Calculated properties

compound; case; method; remark; Bader atomic charge q(C) in the electronic ground state [e]; final-state partial charge on C from Bader analysis, including the charge of the core hole [e]; number of electrons gained by the adsorbate on core-hole formation from Bader analysis, which overestimates the charge transfer
clean Ru(0001); "C atom (bonded to O and Ru, and to 3 Ru of the surface; one of 2 alike) of intact adsorbed RuCpEt(CO)2, adsorbate coverage of 0.99 per nm²"; r2SCAN on r2SCAN+rVV10 geometries; at best metastable, as a reacted form is lower; 0.43; -0.27; 1.09
(101) face of alpha-cristobalite SiO2 carrying 4.9 hydroxyls per square nanometre as single silanols; "C atom (in C8H19N2OW; bonded to N and 3 C; one of 2 alike) of the adsorbed product of the step O-W(NtBu)2(NMe2)* + H2O → O-W(NtBu)2(OH)* + HNMe2 (earlier: W(NtBu)2(NMe2)2 binds at O-H and loses NMe2 as HNMe2), adsorbate coverage of 0.61 per nm²"; r2SCAN on r2SCAN+rVV10 geometries; the product may have lower forms; 0.45; -0.67; 0.10